Simulation summary

[hybrid DFT (HSE06)] Ir2Ni4Al2C [P4/mmm, no. 123]: calculated band gap = 0.00 eV
[DFT (LDA)] Ti2PdIrSiGe [Pm], 1 + 1 superlattice: calculated band gap = 0.00 eV
[hybrid DFT (HSE06)] Sr2Pt6BC [P4mm, no. 99], (1,1) superlattice: calculated band gap = 0.00 eV
[hybrid DFT (HSE06)] Ag2AlGaS4 [P3m1, no. 156], (1,1) superlattice: calculated band gap = 1.95 eV
[DFT (r2SCAN)] SrYO2I [I4mm]: calculated band gap = 3.23 eV
[hybrid DFT (HSE06)] LiLa2AuO2TeS [Pmm2, no. 25], (1,1) superlattice: calculated band gap = 2.04 eV
[DFT-PBEsol] TaNbAu8Ag2 [P4/mmm], 2 + 2 superlattice: calculated band gap = 0.00 eV
[DFT-PBEsol] Ba3SrCa4Sn4 [Pm]: calculated band gap = 0.23 eV
[PBEsol+DMFT] MoAl5 [P6_322, no. 182]: calculated band gap = 0.00 eV
[rMGGAC] Si2SnGe [P-4m2], 3 + 3 superlattice (remark: doubtful: the run may have ended in a false, metastable or unconverged electronic or spin state): calculated band gap = 0.66 eV
[DFT-PBEsol] HfPd3 [Pm-3m]: calculated band gap = 0.00 eV
[vdW-DF-cx] SrCaNb2O6 [P4/mmm, no. 123], (1,1) superlattice: calculated band gap = 0.00 eV